Simulation summary

VMoF6 (R-3), neutral Mo-on-V antisite, 32-atom cell / PBEsol+U / total magnetization of the cell: 21 μB / maximum site-projected spin moment: 2.557 μB
CdHgSSe (P3m1), (11-20) surface, 6.3 Å film / HSEsol / computed energy band gap: 2.3 eV
Sc2YZn (No. 123), Ni-on-Zn substitution (Ni_Zn), 1/8 substitution / GGA-PBEsol / DOS within ~0.4 eV of EF: 1.279 states/eV per atom
Al3As8In5 (No. 8), Zn-on-Al substitution (Zn_Al) (site 2 of 3), 1/6 substitution / HSE (remark: doubtful: it includes the strain energy of another functional's geometry) / ΔE_sub: 1.4 eV
AlNbPd5 (No. 123), Cu-on-Pd substitution (Cu_Pd) (11-fold site), 1/20 substitution / r²SCAN / lattice parameter along the a axis: 3.966 Å / c lattice constant: 6.897 Å / mean dopant–neighbour distance over the 11 closest atoms: 2.728 Å / ΔV/V (per-atom volumes): -0.419 %
Ba3Cu3Si2 (R-3m), neutral Ba-on-Cu antisite, 32-atom cell / r²SCAN / DOS within ~0.4 eV of EF: 0.476 states/eV per atom
GeSc2Se4 (No. 160), Br-on-Se substitution (Br_Se) (site 1 of 4), 1/16 substitution / MS-PBEl (remark: doubtful: it includes the strain energy of another functional's geometry) / ΔE_sub: 0.2 eV
CaCuO2 (No. 65) / HSE12s+SOC / atomic volume: 12 Å³/atom
Ba3InSe4Br (Fmmm), Cl substituting for Br, 1 in 4 / GGA-PBEsol / ΔE_sub: -0.3 eV
N2NbY(100) slab (No. 62), 8.4 Å thick film / r²SCAN / E_vac − E_VBM: 3.9 eV
AgAlO8Se2 (No. 12) / DFT-LDA (remark: doubtful: it includes the strain energy of another functional's geometry) / enthalpy of formation: -1.2 eV/atom
PtS (No. 131), Re-on-Pt substitution (Re_Pt), 1/16 substitution / r²SCAN+rVV10 (remark: doubtful: the cell's symmetry or starting geometry may have kept it from a lower structure) / total magnetization of the cell: 3 μB / maximum site-projected spin moment: 1.792 μB
InNi2Zr2 (No. 65) / SevenNet-l3i5 (machine-learned potential) / compression modulus: 104 GPa
AsBiK5Rb (No. 187) / MACE-MPA-0 (machine-learned potential) / elastic constant C44: 4.60 GPa / highest phonon frequency at q = 0 for the cell used in the calculation: 132.1 cm-1 / mixing enthalpy with respect to P-6m2 K6AsBi and P-6m2 Rb6AsBi: 19.86 meV atom⁻¹ / polycrystalline Poisson's ratio ν (Hill average): 0.315 / longitudinal sound velocity vl (polycrystalline): 2.585 km s⁻¹ / aggregate shear-wave velocity VS: 1.343 km s⁻¹
Ag3Sc3Se5Te (No. 157) / SCAN+rVV10 / enthalpy of formation: -1.2 eV/atom
Y2Ru4BCP2 (C2/m) / DFT-LDA (remark: doubtful: it includes the strain energy of another functional's geometry) / enthalpy of formation: -0.7 eV/atom
AlNV2(11-20) slab (No. 166), 7.1 Å thick film / HSE / DOS within ~0.2 eV of EF: 0.511 states/eV per atom
chalcopyrite CdP2Sn (No. 122), Mo-on-Sn substitution (Mo_Sn), 1/8 substitution / HSE / computed max. energy gap near EF: 1.050 eV / computed electronic gap between occupied and empty levels: 1.050 eV / total magnetization of the cell: 2 μB / maximum site-projected spin moment: 1.323 μB [observed: undoped CdP2Sn (chalcopyrite, I-42d): band gap 1.17 eV (298 K, direct)]
NOZr3 (No. 161) / MS1 / DOS within ~0.4 eV of EF: 0.421 states/eV per atom
AlN, Nb-on-Al substitution (Nb_Al), 1/24 substitution / r²SCAN / ΔE_sub: 4.0 eV
As4Hf3Sr (No. 194), neutral As-site vacancy (V_As) (next to 6 Hf), 48-site supercell / rev-vdW-DF2 / DOS within ~0.4 eV of EF: 0.332 states/eV per atom
Pb7S3Se2Te2 (P1) / rev-vdW-DF2 / computed max. energy gap near EF: 0.616 eV / computed electronic gap between occupied and empty levels: 0.616 eV
InLa8Mg2(110) slab (No. 12), 10.4 Å thick film / r²SCAN / mean NN distance: 3.298 Å / slab thickness between the outermost nuclei: 9.327 Å / minimum distance between any two atoms: 3.078 Å
FeV2(10-10) slab (No. 164), 14.0 Å thick film / r²SCAN / computed energy band gap: 0.0 eV
Hf3S3Se2Te (P3m1), Br substituting for Te, 1 in 4 / HSE06+D3(BJ) / DOS within ~0.4 eV of EF: 0.188 states/eV per atom
Ag2AsIn4PTe4 (No. 21) / vdW-DF-cx / atomic volume: 32 Å³/atom
AgCrFO3 (No. 12) / HSEsol / computed lowest direct band-gap energy E_dir: 3.259 eV
CaCrMoO6 (No. 8) / mBEEF (remark: doubtful: it includes the strain energy of another functional's geometry) / mixing enthalpy with respect to C2/m CaCr2O6 and C2/m CaMo2O6: -38.18 meV atom⁻¹
Y6PAs5 (C2/m), neutral As vacancy (site 3 of 3), 36-atom cell / r²SCAN+D3(BJ)-ATM / DOS within ~0.4 eV of EF: 0.173 states/eV per atom
WSnS4 (P-3m1), Cl substituting for S (site 3 of 4), 1 in 24 / rVV10 / ΔE_sub: 1.0 eV
FeNi6 (No. 71) / GGA-PBEsol / DOS within ~0.4 eV of EF: 1.271 states/eV per atom / spin polarization ratio near the Fermi energy: -55.79 % / maximum site-projected spin moment: 2.614 μB
NaLaS2O8 (P-1), Sr substituting for La, 1 in 4 / SevenNet-0 (machine-learned potential) / ΔE_sub: 2.8 eV